Calculated properties

Calculations on solid Hf(C8H8F3)2Cl2 (C8H8F3 has SMILES FC(F)(F)CC[c-]1cccc1) (molecular crystal, space group C2/c, 2 formula units per primitive cell, hypothetical packing copied from the Zr analogue) with r²SCAN-D4//rev-vdW-DF2 (remark: the same calculation in rev-vdW-DF2 missed its lab check on differences between like compounds) yield an E_sub (no ZPE or thermal corrections) of 142.2 kJ/mol, an enthalpy of sublimation at 298 K, estimated as the static sublimation energy minus 2RT of 137.2 kJ/mol and a dispersion component (D4) of the static energy of sublimation of 70.7 kJ/mol.